Relaxed structures from a DFT study of interstitial F near the interface of amorphous Al2O3 on amorphous InGaZn4O7

They can include metastable forms and reference structures, such as a clean host or a free molecule. Learned potentials proposed many of the starting structures, and made any amorphous part.

A periodic cell (Al52FGa11In11O155Zn44, charge +1), relaxed in r2SCAN:
274
Lattice="11 0 0 0 11 0 0 0 25.5228" pbc="T T T"
O 2.169 0.323 0.006
Al 3.611 1.355 0.046
Zn 3.544 4.386 0.047
Zn 0.542 1.336 0.18
O 5.496 3.891 0.184
O 8.551 7.759 0.186
Al 10.666 4.582 0.353
Zn 2.259 6.948 0.358
Zn 10.511 7.904 0.434
Zn 5.082 8.643 0.383
Ga 6.64 0.505 0.507
O 6.994 9.733 0.588
In 7.55 5.827 0.671
O 3.202 8.836 0.796
Zn 8.612 2.316 1.413
O 2.983 5.594 1.452
O 6.005 7.208 1.452
O 3.945 1.872 1.709
O 10.418 1.559 1.829
O 6.87 1.368 2.118
O 7.749 3.99 2.07
O 0.862 7.6 2.105
In 7.745 8.463 2.124
O 10.836 4.471 2.151
In 5.694 3.193 2.271
Zn 4.457 6.505 2.384
Zn 1.342 5.701 2.581
O 8.689 6.614 2.593
Zn 2.358 8.878 2.617
Zn 10.704 10.893 2.767
Ga 3.043 0.946 3.043
O 9.54 9.362 2.972
O 1.665 10.665 3.047
Zn 0.321 2.771 3.167
O 4.859 4.864 3.339
Zn 10.471 7.662 3.522
In 8.941 4.814 3.637
O 3.795 7.899 3.628
O 6.959 9.605 3.67
Zn 6.319 0.614 3.838
O 2.149 2.414 3.814
O 4.397 10.972 3.821
O 5.498 2.481 4.381
Zn 5.264 8.948 4.413
O 1.944 5.465 4.455
Ga 8.667 10.014 4.615
O 10.19 3.355 4.72
In 3.406 3.84 4.666
O 10.295 0.167 4.789
Zn 5.733 5.75 4.838
O 0.934 8.37 4.856
O 9.946 6.306 5.051
Zn 2.613 7.298 5.082
Zn 1.061 10.326 5.121
O 7.556 5.007 5.275
O 7.694 0.451 5.369
O 6.353 7.385 5.574
Zn 4.303 0.537 5.686
In 0.372 4.817 5.753
O 8.913 8.649 5.833
Zn 9.441 1.569 5.914
Ga 8.133 6.851 5.913
O 4.657 4.628 6.092
O 2.451 0.213 6.164
In 6.458 3.228 6.154
O 5.086 9.766 6.179
O 1.838 3.555 6.636
In 10.759 7.956 6.596
O 3.313 7.729 6.841
Zn 6.654 10.806 6.904
O 5.398 1.451 7.037
Zn 1.52 1.627 6.98
O 8.204 2.468 7.145
Zn 5.375 8.184 7.24
O 0.589 6.168 7.418
Zn 2.805 9.592 7.404
O 0.803 9.459 7.511
O 10.708 1.472 7.573
O 8.74 6.856 7.733
Zn 4.696 5.096 7.962
O 6.282 4.041 8.201
Zn 2.352 6.773 8.201
O 6.712 9.55 8.39
Ga 1.993 3.786 8.502
O 5.628 6.741 8.477
Zn 4.238 1.162 8.579
Zn 9.748 2.871 8.552
Zn 0.076 10.838 8.629
Zn 7.02 2.344 8.778
O 2.542 2.056 8.867
Zn 7.326 5.604 8.857
Zn 10.257 5.718 8.932
O 3.871 10.256 8.91
O 3.124 5.094 9.072
In 8.35 8.48 9.132
O 0.407 4.002 9.379
O 8.806 4.458 9.354
O 9.518 10.118 9.624
O 5.724 1.373 9.896
O 2.38 7.667 9.851
O 8.594 2.028 10.051
Zn 5.681 10.204 10.071
O 10.43 7.126 10.254
Zn 5.511 7.263 10.329
O 1.15 10.927 10.273
O 7.533 7.049 10.39
Ga 8.572 0.344 10.745
In 2.84 9.544 10.674
In 2.152 1.658 10.996
Ga 1.081 7.218 11.05
Ga 8.436 3.638 11.134
Zn 3.465 5.083 11.155
O 4.796 8.802 11.238
O 6.612 3.862 11.332
O 7.206 10.301 11.269
Ga 5.408 2.442 11.365
O 3.704 3.16 11.403
Zn 0.408 4.379 11.352
Zn 10.771 9.898 11.391
O 3.551 0.25 11.694
Zn 8.958 6.922 11.736
O 9.612 4.906 11.842
O 4.953 6.109 11.772
O 1.714 5.732 12.031
O 1.207 8.767 12.035
O 0.665 2.622 12.091
O 9.735 0.329 12.161
O 9.438 8.642 12.618
Zn 6.455 5.224 12.766
O 8.459 2.565 12.877
Zn 4.847 7.747 13.006
Zn 7.811 9.674 13.009
O 5.617 1.536 13.059
Ga 10.174 1.895 13.066
Al 4.108 0.493 13.321
O 8.062 6.242 13.585
Zn 0.023 8.556 13.722
Zn 9.709 5.293 13.798
O 3.067 7.534 13.862
O 3.055 1.67 13.973
Al 2.067 6.074 14.002
O 6.484 8.509 14.047
Ga 7.126 2.201 14.126
Zn 1.489 2.774 14.138
Zn 4.304 3.2 14.056
O 2.746 4.439 14.239
O 6.218 3.843 14.345
F 5.547 6.16 14.293
O 0.311 6.658 14.267
O 4.248 10.017 14.323
O 0.187 1.25 14.39
O 10.584 3.766 14.403
O 7.244 10.833 14.587
O 1.271 9.632 14.803
Al 7.635 7.405 14.901
Al 2.898 8.926 14.928
Al 5.829 9.86 15.232
Al 0.409 0.01 15.531
O 9.113 7.936 15.74
O 7.88 1.925 15.818
Al 6.1 5.007 15.796
Al 8.183 0.228 16.033
O 4.239 2.994 16.028
O 9.759 10.471 15.985
Al 10.73 3.813 16.135
O 1.948 6.022 16.055
Al 0.297 6.707 16.093
Al 2.956 4.331 16.174
O 4.435 5.467 16.236
O 1.442 3.261 16.285
O 7.007 6.503 16.282
O 5.321 0.2 16.547
O 10.125 5.482 16.605
O 3.213 8.427 16.578
O 6.326 8.944 16.681
O 7.422 4.241 16.875
O 0.969 0.534 17.034
Al 9.78 8.99 16.959
Al 4.777 1.779 17.134
O 0.377 8.212 17.063
O 9.856 2.896 17.272
Al 7.955 2.642 17.509
Al 8.502 5.491 17.509
Al 3.466 6.432 17.458
Al 1.598 2.015 17.573
O 7.729 10.988 17.743
Al 6.405 7.529 17.83
Al 1.968 8.678 17.824
O 3.254 1.549 18.023
O 3.02 4.673 17.988
Al 6.062 10.277 17.969
O 6.126 2.438 18.143
O 4.994 6.616 18.46
O 7.752 6.666 18.63
O 2.397 7.206 18.637
O 9.502 9.435 18.665
O 2.225 10.041 18.865
O 1.062 2.94 18.978
O 8.739 1.924 19.085
Al 10.154 3.108 19.117
O 9.108 4.601 19.059
O 5.965 8.868 19.088
Al 8.925 0.156 19.235
O 5.1 0.189 19.32
Al 3.327 0.348 19.299
Al 2.49 4.168 19.586
Al 5.731 3.115 19.71
O 6.431 4.708 20.058
O 1.1 5.322 20.077
Al 5.174 5.947 20.086
Al 9.994 8.499 20.067
O 3.942 3.095 20.154
Al 8.162 5.641 20.16
O 0.719 8.424 20.179
O 10.666 0.281 20.269
Al 1.987 6.982 20.346
Al 1.164 10.156 20.443
O 9.375 6.969 20.491
O 3.552 5.574 20.647
Al 5.024 8.65 20.578
O 7.761 10.807 20.564
O 2.437 0.421 20.823
Al 6.115 0.348 20.858
O 10.467 3.072 20.963
O 3.298 8.34 20.991
O 5.944 2.079 21.14
O 5.841 7.17 21.2
Al 0.504 4.413 21.435
Al 10.725 1.462 21.671
O 9.506 9.185 21.65
O 5.283 10.003 21.657
Al 4.323 2.613 21.867
O 2.12 3.808 22.036
O 8.33 5.562 22.037
O 1.813 6.654 22.157
Al 9.023 7.305 22.202
Al 8.405 10.492 22.234
O 0.935 10.079 22.388
O 9.226 1.138 22.535
Al 3.259 5.339 22.515
Al 2.339 0.327 22.605
O 3.968 1.148 22.788
O 4.694 4.08 22.835
Al 2.96 8.075 22.762
O 1.055 1.631 22.94
O 6.83 0.325 23.006
O 10.744 4.85 22.987
O 7.622 7.939 23.021
Al 5.961 7.222 23.091
O 4.196 6.828 23.174
O 10.417 7.509 23.311
O 7.527 3.386 23.415
Al 8.919 4.599 23.354
Al 10.606 9.322 23.395
Al 5.062 10.57 23.39
O 3.247 9.852 23.506
Al 7.888 1.668 23.555
Al 0.797 6.367 23.674
Al 1.626 3.273 23.767
O 8.955 9.956 23.908
Al 6.019 4.224 24.019
O 2.263 5.096 24.105
O 5.743 8.874 24.101
O 6.517 5.887 24.231
O 1.924 7.873 24.245
Al 7.692 8.893 24.56
O 3.001 2.736 24.758
Al 2.112 9.572 25.028
O 5.04 0.417 25.096
O 0.377 3.167 25.107
O 9.053 4.738 25.143
O 0.287 9.551 25.116
O 8.015 1.48 25.282
O 0.335 6.148 25.45

A periodic cell (Al52FGa11In11O155Zn44, net moment 1 μB), relaxed in r2SCAN:
274
Lattice="11 0 0 0 11 0 0 0 25.5228" pbc="T T T"
Al 3.619 1.357 0.047
Zn 3.565 4.4 0.05
Zn 0.547 1.331 0.19
O 5.517 3.903 0.176
O 8.557 7.754 0.173
Al 10.676 4.583 0.353
Zn 2.245 6.97 0.378
Zn 10.511 7.909 0.443
Zn 5.084 8.639 0.383
Ga 6.644 0.502 0.517
O 7.002 9.733 0.583
In 7.554 5.816 0.669
O 3.205 8.847 0.793
Zn 8.615 2.306 1.427
O 2.984 5.602 1.443
O 6.002 7.2 1.433
O 3.951 1.872 1.706
O 10.419 1.552 1.824
O 6.872 1.366 2.124
O 7.752 3.98 2.064
O 10.843 4.469 2.144
O 0.869 7.6 2.091
In 7.743 8.449 2.12
In 5.694 3.191 2.275
Zn 4.457 6.513 2.385
Zn 1.347 5.695 2.581
O 8.678 6.591 2.562
Zn 2.359 8.89 2.625
Zn 10.712 10.887 2.779
O 9.542 9.352 2.946
Ga 3.045 0.945 3.046
O 1.667 10.67 3.036
Zn 0.325 2.766 3.161
O 4.852 4.864 3.318
Zn 10.476 7.67 3.521
In 8.933 4.808 3.636
O 3.789 7.905 3.618
O 6.955 9.601 3.637
O 2.151 2.418 3.799
O 4.398 10.976 3.814
Zn 6.308 0.627 3.855
O 5.485 2.506 4.383
O 1.945 5.454 4.444
Zn 5.267 8.958 4.408
Ga 8.648 10.017 4.594
O 10.184 3.349 4.699
In 3.416 3.827 4.672
O 10.286 0.158 4.778
Zn 5.736 5.73 4.819
O 0.915 8.359 4.845
O 9.947 6.294 5.022
Zn 2.599 7.291 5.066
Zn 1.026 10.303 5.17
O 7.559 5 5.278
O 7.678 0.444 5.351
O 6.357 7.38 5.501
Zn 4.296 0.506 5.697
In 0.366 4.807 5.734
O 8.913 8.637 5.789
Zn 9.427 1.572 5.9
Ga 8.121 6.854 5.89
O 4.646 4.652 6.09
O 2.445 0.191 6.169
In 6.444 3.229 6.184
O 5.103 9.76 6.179
O 1.823 3.534 6.604
In 10.741 7.931 6.593
O 3.261 7.727 6.819
Zn 6.661 10.808 6.913
O 5.388 1.452 7.031
Zn 1.514 1.605 6.98
O 8.197 2.463 7.142
Zn 5.34 8.143 7.171
O 0.571 6.139 7.41
Zn 2.802 9.582 7.429
O 0.769 9.465 7.477
O 10.704 1.467 7.569
O 8.759 6.877 7.705
Zn 4.694 5.122 7.973
O 6.25 4.033 8.219
Zn 2.332 6.775 8.191
O 5.647 6.771 8.441
O 6.784 9.649 8.444
Zn 9.712 2.858 8.525
Ga 1.96 3.775 8.464
Zn 4.239 1.158 8.57
Zn 0.048 10.834 8.621
O 2.545 2.062 8.844
Zn 7.001 2.342 8.79
Zn 7.321 5.615 8.836
Zn 10.253 5.704 8.939
O 3.877 10.259 8.932
O 3.081 5.086 9.031
In 8.368 8.499 9.106
O 8.798 4.458 9.34
O 0.399 3.976 9.387
O 9.522 10.129 9.677
O 2.386 7.687 9.835
O 5.694 1.378 9.918
O 8.584 2.027 10.057
Zn 5.719 10.238 10.081
O 10.44 7.126 10.241
O 1.167 10.928 10.233
Zn 5.549 7.342 10.282
O 7.55 7.09 10.389
In 2.848 9.566 10.684
Ga 8.569 0.359 10.805
In 2.131 1.647 10.957
Ga 1.089 7.234 11.032
Ga 8.452 3.647 11.105
Zn 3.335 5.004 11.088
O 5.055 5.781 11.31
O 4.781 8.771 11.276
Ga 5.396 2.446 11.382
O 3.672 3.116 11.429
O 6.63 3.841 11.362
Zn 0.403 4.373 11.357
Zn 10.774 9.934 11.382
O 7.177 10.377 11.37
Zn 8.972 6.963 11.736
O 3.483 0.259 11.803
O 9.613 4.92 11.832
O 1.724 5.738 12.01
O 1.209 8.787 12.007
O 0.717 2.637 12.134
O 9.786 0.389 12.175
O 9.449 8.661 12.638
Zn 6.556 5.201 12.807
O 8.469 2.602 12.891
O 5.621 1.599 13.101
Ga 10.194 1.949 13.112
Zn 4.796 8.039 13.081
Zn 7.83 9.662 13.05
Al 4.111 0.539 13.397
F 5.104 6.192 13.6
O 8.056 6.253 13.589
Zn 0.074 8.586 13.681
Zn 9.715 5.297 13.784
O 2.969 7.617 13.851
Ga 7.137 2.293 14.135
Zn 1.564 2.735 14.137
Zn 4.341 3.263 14.108
Al 2.069 6.1 14.058
O 6.496 8.485 14.112
O 3.174 1.679 14.245
O 2.745 4.439 14.243
O 0.266 6.677 14.224
O 4.276 9.996 14.333
O 0.197 1.271 14.434
O 10.577 3.757 14.398
O 6.252 3.955 14.381
O 7.244 10.824 14.601
O 1.256 9.668 14.831
Al 7.612 7.339 14.946
Al 2.87 8.96 14.963
Al 5.858 9.855 15.262
Al 0.379 0.021 15.569
O 7.875 1.942 15.825
O 9.089 7.821 15.842
Al 8.177 0.237 16.027
Al 5.931 4.806 16.03
O 1.857 6.039 16.007
O 9.729 10.426 15.97
Al 10.778 3.794 16.122
O 4.357 5.675 16.078
Al 0.21 6.736 16.053
O 4.56 3.24 16.165
Al 2.981 4.429 16.174
O 6.807 6.426 16.195
O 1.506 3.267 16.282
O 5.348 0.201 16.564
O 10.14 5.441 16.607
O 3.205 8.459 16.602
O 6.405 8.955 16.703
O 7.41 4.213 17.007
Al 9.748 8.969 16.981
O 0.909 0.55 17.081
Al 4.841 1.808 17.135
O 0.358 8.216 17.073
O 9.877 2.909 17.28
Al 3.508 6.483 17.44
Al 1.619 2.013 17.556
Al 7.977 2.592 17.553
Al 8.588 5.401 17.559
O 7.75 0.036 17.757
Al 6.423 7.481 17.775
Al 1.944 8.678 17.837
O 3.288 1.546 17.963
O 3.056 4.729 17.969
Al 6.094 10.271 17.992
O 6.175 2.371 18.217
O 5.029 6.586 18.454
O 7.791 6.633 18.56
O 2.424 7.219 18.642
O 9.495 9.448 18.679
O 2.224 10.052 18.863
O 1.102 2.94 18.967
O 8.791 1.93 19.118
Al 10.208 3.099 19.128
O 9.18 4.605 19.119
O 5.98 8.842 19.08
O 5.099 0.162 19.337
Al 8.948 0.164 19.254
Al 3.335 0.359 19.274
Al 2.506 4.187 19.524
Al 5.749 3.116 19.738
O 3.951 3.109 20.13
O 6.457 4.713 20.07
O 1.126 5.313 20.085
Al 5.189 5.948 20.088
Al 10.004 8.523 20.078
Al 8.174 5.65 20.161
O 0.729 8.423 20.174
O 10.681 0.271 20.282
Al 2.016 6.977 20.347
Al 1.186 10.157 20.441
O 9.329 7.016 20.48
Al 5.041 8.655 20.573
O 7.765 10.818 20.572
O 3.569 5.586 20.652
O 2.454 0.434 20.815
Al 6.114 0.355 20.872
O 10.52 3.051 20.971
O 3.312 8.347 20.993
O 5.925 2.081 21.165
O 5.856 7.171 21.2
Al 0.556 4.388 21.441
Al 10.744 1.448 21.686
O 9.528 9.204 21.664
O 5.3 9.997 21.668
Al 4.279 2.631 21.864
O 8.366 5.564 22.038
O 2.171 3.782 22.054
O 1.83 6.652 22.157
Al 9.028 7.31 22.205
Al 8.408 10.495 22.244
O 0.955 10.079 22.384
O 9.236 1.14 22.543
Al 3.28 5.344 22.52
Al 2.353 0.328 22.603
O 3.969 1.154 22.791
O 4.71 4.09 22.828
Al 2.973 8.078 22.764
O 6.838 0.328 23.012
O 1.068 1.626 22.954
O 10.778 4.834 22.984
O 7.629 7.955 23.012
Al 5.972 7.229 23.09
O 4.209 6.835 23.175
O 10.432 7.506 23.296
O 7.547 3.389 23.405
Al 8.948 4.593 23.35
Al 10.616 9.322 23.39
Al 5.072 10.57 23.397
O 3.26 9.852 23.504
Al 7.896 1.671 23.561
Al 0.814 6.367 23.674
Al 1.644 3.274 23.783
O 8.965 9.958 23.915
Al 6.037 4.228 24.008
O 2.276 5.1 24.104
O 5.75 8.873 24.103
O 6.536 5.89 24.215
O 1.935 7.875 24.243
Al 7.699 8.897 24.564
O 3.024 2.746 24.764
Al 2.12 9.576 25.025
O 5.047 0.416 25.097
O 0.393 3.166 25.114
O 9.066 4.734 25.136
O 0.295 9.55 25.108
O 8.014 1.483 25.286
O 0.336 6.151 25.442
O 2.175 0.329 25.513

A periodic cell (Al52FGa11In11O155Zn44, charge -1), relaxed in r2SCAN:
274
Lattice="11 0 0 0 11 0 0 0 25.5228" pbc="T T T"
Al 3.609 1.338 0.039
Zn 3.538 4.375 0.045
Zn 0.544 1.323 0.189
O 5.496 3.882 0.178
O 8.549 7.739 0.167
Al 10.666 4.566 0.346
Zn 2.228 6.963 0.391
Zn 5.078 8.633 0.39
Ga 6.64 0.491 0.515
Zn 10.501 7.894 0.451
O 6.997 9.721 0.573
In 7.555 5.811 0.677
O 3.197 8.837 0.79
Zn 8.611 2.303 1.425
O 2.979 5.588 1.438
O 6.003 7.197 1.435
O 3.937 1.872 1.694
O 10.423 1.562 1.824
O 6.864 1.372 2.112
O 7.758 3.982 2.07
O 10.844 4.461 2.139
O 0.875 7.595 2.094
In 7.753 8.452 2.115
In 5.69 3.196 2.269
Zn 4.445 6.519 2.378
Zn 1.344 5.689 2.584
O 8.68 6.595 2.558
Zn 2.357 8.908 2.625
Zn 10.743 10.894 2.774
O 9.558 9.37 2.914
O 1.683 10.689 3.012
Ga 3.051 0.962 3.058
Zn 0.339 2.764 3.167
O 4.858 4.877 3.307
Zn 10.491 7.703 3.538
In 8.962 4.816 3.632
O 3.803 7.93 3.6
O 6.972 9.641 3.605
O 4.409 0 3.822
O 2.169 2.446 3.805
Zn 6.311 0.662 3.862
O 5.506 2.539 4.374
O 1.97 5.476 4.438
Zn 5.288 8.986 4.377
Ga 8.657 10.058 4.56
O 10.219 3.364 4.71
In 3.441 3.846 4.691
O 10.296 0.191 4.759
Zn 5.773 5.74 4.786
O 0.926 8.388 4.848
O 9.983 6.298 5.006
Zn 2.607 7.321 5.048
Zn 0.994 10.33 5.249
O 7.705 0.494 5.322
O 7.592 5.02 5.271
O 6.384 7.399 5.448
Zn 4.312 0.507 5.719
In 0.404 4.827 5.743
O 8.945 8.653 5.709
Zn 9.468 1.61 5.902
Ga 8.144 6.887 5.866
O 4.691 4.687 6.083
O 5.202 9.801 6.146
O 2.451 0.247 6.158
In 6.483 3.253 6.185
O 1.896 3.604 6.628
In 10.743 7.941 6.602
O 3.285 7.801 6.782
Zn 6.718 10.876 6.915
O 5.415 1.5 7.008
Zn 1.588 1.676 7.03
Zn 5.353 8.182 7.118
O 8.235 2.481 7.15
O 0.634 6.172 7.403
O 0.731 9.553 7.415
Zn 2.769 9.627 7.434
O 10.758 1.531 7.564
O 8.846 6.957 7.664
Zn 4.772 5.185 7.956
O 6.32 4.093 8.206
Zn 2.404 6.821 8.17
O 5.722 6.842 8.391
Zn 9.766 2.896 8.549
Ga 2.055 3.876 8.499
O 6.888 9.762 8.459
Zn 4.29 1.228 8.569
Zn 0.096 10.909 8.647
Zn 7.068 2.413 8.817
O 3.874 10.35 8.843
O 2.606 2.15 8.853
Zn 7.381 5.677 8.855
Zn 10.318 5.734 8.941
O 3.188 5.19 9.054
In 8.477 8.595 9.096
O 8.856 4.504 9.343
O 0.476 4.035 9.401
O 2.396 7.84 9.749
O 9.611 10.203 9.728
O 5.751 1.434 9.914
O 8.639 2.08 10.078
Zn 5.812 10.354 10.091
O 10.501 7.173 10.209
Zn 5.672 7.544 10.188
O 1.215 0.037 10.25
O 7.655 7.158 10.314
In 2.908 9.695 10.642
Ga 8.64 0.424 10.869
In 2.172 1.78 10.981
Ga 1.156 7.316 10.971
Ga 8.464 3.711 11.136
Zn 3.7 5.198 11.128
O 4.831 8.978 11.176
O 6.634 3.933 11.322
Ga 5.438 2.505 11.387
O 3.745 3.25 11.381
Zn 0.471 4.433 11.375
O 7.272 10.392 11.389
Zn 10.867 10.034 11.46
O 5.203 6.331 11.576
Zn 9.018 6.965 11.71
O 3.546 0.399 11.754
O 9.667 4.973 11.851
O 1.811 5.806 11.922
O 1.267 8.829 12.006
O 9.851 0.454 12.233
O 0.722 2.697 12.177
Zn 6.431 5.354 12.743
O 9.479 8.633 12.652
O 8.426 2.615 12.832
Zn 4.782 7.844 12.852
O 5.686 1.637 13.083
Zn 7.813 9.57 13.051
Ga 10.17 2.047 13.18
F 4.059 5.316 13.325
Al 4.183 0.594 13.364
O 8.023 6.251 13.581
Zn 0.101 8.478 13.679
Zn 9.733 5.351 13.822
Al 2.266 6.001 13.768
O 3.059 7.6 13.825
Ga 7.104 2.461 14.107
Zn 4.204 3.427 14.084
O 6.323 8.315 14.066
O 3.227 1.741 14.18
Zn 1.537 2.609 14.206
O 6.211 4.095 14.338
O 0.427 6.598 14.294
O 4.241 10.049 14.27
O 10.34 3.676 14.431
O 0.167 1.264 14.478
O 2.315 4.364 14.463
O 7.206 10.609 14.608
O 1.225 9.657 14.767
Al 2.865 8.992 14.88
Al 7.53 7.294 14.952
Al 5.76 9.746 15.225
Al 0.343 10.97 15.567
O 7.776 1.879 15.761
O 8.957 7.837 15.847
Al 8.108 0.168 15.976
O 9.692 10.406 15.965
O 4.548 3.195 16.124
Al 10.69 3.72 16.128
Al 5.86 4.751 16.055
O 4.285 5.603 16.08
Al 0.336 6.641 16.122
O 6.748 6.361 16.203
Al 2.836 4.383 16.256
O 1.387 3.196 16.409
O 1.902 6.009 16.415
O 5.3 0.15 16.548
O 3.176 8.605 16.537
O 10.109 5.413 16.575
O 6.305 8.878 16.685
O 7.372 4.151 17.001
Al 9.719 8.93 16.954
O 0.877 0.468 17.094
Al 4.787 1.76 17.096
O 0.334 8.189 17.057
O 9.789 2.844 17.294
Al 7.913 2.514 17.529
Al 8.549 5.357 17.536
Al 3.439 6.334 17.509
Al 1.548 1.932 17.633
O 7.704 10.997 17.727
Al 6.371 7.42 17.764
Al 1.958 8.679 17.785
O 3.248 1.506 17.972
Al 6.04 10.211 17.952
O 3.122 4.572 18.071
O 6.119 2.315 18.2
O 5.003 6.508 18.46
O 7.75 6.582 18.552
O 2.476 7.266 18.675
O 9.474 9.418 18.665
O 2.187 10.022 18.882
O 8.72 1.883 19.136
O 1.041 2.855 19.053
Al 10.137 3.052 19.147
O 9.159 4.58 19.11
O 5.954 8.793 19.073
Al 8.908 0.118 19.231
O 5.073 0.104 19.329
Al 3.314 0.316 19.279
Al 2.492 4.107 19.619
Al 5.724 3.058 19.726
O 6.435 4.652 20.076
O 1.106 5.303 20.073
Al 8.148 5.621 20.147
Al 5.171 5.89 20.095
Al 9.982 8.496 20.066
O 3.941 3.02 20.192
O 0.702 8.391 20.204
O 10.664 0.249 20.284
Al 1.99 6.973 20.346
Al 1.165 10.127 20.447
O 9.301 6.99 20.468
Al 5.024 8.61 20.569
O 7.751 10.759 20.568
O 3.56 5.526 20.674
Al 6.101 0.292 20.833
O 2.448 0.392 20.828
O 10.437 3.05 21.002
O 3.304 8.317 21.014
O 5.956 2.018 21.157
O 5.839 7.124 21.2
Al 0.49 4.396 21.427
Al 10.721 1.434 21.678
O 9.512 9.172 21.66
O 5.302 9.952 21.669
Al 4.347 2.56 21.89
O 2.101 3.787 22.028
O 8.339 5.543 22.03
O 1.816 6.631 22.159
Al 9.012 7.29 22.195
Al 8.396 10.463 22.243
O 0.941 10.053 22.397
O 9.22 1.106 22.54
Al 3.253 5.307 22.516
Al 2.341 0.297 22.608
O 3.974 1.105 22.808
O 4.696 4.04 22.843
Al 2.967 8.042 22.773
O 1.057 1.605 22.939
O 6.834 0.285 23.039
O 10.742 4.837 22.985
O 7.613 7.932 23.007
Al 5.96 7.196 23.088
O 4.198 6.79 23.185
Al 8.921 4.577 23.348
O 10.415 7.483 23.295
O 7.529 3.361 23.409
Al 10.604 9.295 23.391
Al 5.069 10.534 23.398
O 3.254 9.817 23.506
Al 7.887 1.641 23.561
Al 0.797 6.346 23.674
Al 1.623 3.251 23.758
O 8.96 9.929 23.914
Al 6.025 4.205 24.019
O 2.254 5.067 24.099
O 5.737 8.839 24.106
O 6.534 5.863 24.217
O 1.924 7.846 24.248
Al 7.686 8.877 24.557
O 3.004 2.721 24.747
Al 2.109 9.555 25.018
O 5.037 0.389 25.106
O 0.376 3.15 25.098
O 9.052 4.714 25.136
O 0.286 9.524 25.111
O 8.018 1.467 25.287
O 0.324 6.136 25.445
O 2.163 0.312 25.487
